Calculated properties

| Formula | System | Method | Remark | Free energy change from the separate reactants to the Sn-N bond-breaking transition state at 25 °C [kJ/mol] |
|---|---|---|---|---|
| aqueous reaction of the OH⁻ ion with SnF₃-NHSn(OH)₃ (a model cluster for the oxidised surface of tin nitride) that breaks the Sn–N bond | 1 M etchant, +3 explicit H2O, hydrolytic cleavage | r²SCAN-D4/SMD//B3LYP-D4 | this method missed its lab check; no saddle was found, so a constrained structure stands in for it; includes the metal's uptake of water; the metal may hold too few waters; forms with a further bridge, which can be much lower, were left out | -168.7 |